{"formula": "BaSbAs", "sg": "P3m1", "xc": "r²SCAN", "mean atomic volume [A^3/atom]": 33}